{"formula": "ordered V3Mo0.5W1.5", "sg": "Amm2", "case": "keeping the Nb6MoW3 lattice", "xc": "DFT-PBEsol", "lowest optical phonon frequency at Γ (imaginary shown as negative) [cm-1]": 51.02}
{"formula": "ordered Al0.25Ga0.75As0.25Sb0.75", "sg": "Pmm2", "xc": "DFT-r2SCAN", "lowest optical phonon frequency at Γ (imaginary shown as negative) [cm-1]": 57.15}
{"formula": "TiTaWAl", "sg": "F-43m", "xc": "SOGGA", "lowest optical phonon frequency at Γ (imaginary shown as negative) [cm-1]": 152.4}
{"formula": "SrSnF6", "sg": "R-3m", "xc": "DFT-PBEsol", "lowest optical phonon frequency at Γ (imaginary shown as negative) [cm-1]": -67.25}
{"formula": "GaAlIn2NAs3", "sg": "Pmm2", "xc": "PET-OMAD-S (machine-learned potential)", "lowest optical phonon frequency at Γ (imaginary shown as negative) [cm-1]": 53.77}
{"formula": "IBrCl2", "sg": "P-1", "xc": "HSE06+D3", "lowest optical phonon frequency at Γ (imaginary shown as negative) [cm-1]": 34.16}
{"formula": "HfSi5C6", "sg": "R3", "case": "(0001) biaxial strain, ε∥ = +3%, ε⊥ = 0", "xc": "DFT-PBEsol", "lowest optical phonon frequency at Γ (imaginary shown as negative) [cm-1]": 114.1, "ε∞ (isotropic average)": 8.904, "static refractive index n(0) averaged over directions": 2.984, "ne − no": 0.078}
{"formula": "Y2CuZnP2O2", "sg": "P-4m2", "case": "keeping the Y2CuZnAs2O2 lattice", "xc": "DFT-HSE06", "lowest optical phonon frequency at Γ (imaginary shown as negative) [cm-1]": 31.74}